First-principles data

Crystal & Symmetry & Method & Density [g/cm³] & Cohesive energy of the solid [eV atom⁻¹] \\
\hline
trigonal ZnMoN$_{2}$ & P3m1, trigonal & r2SCAN & 7.72 & 4.57 \\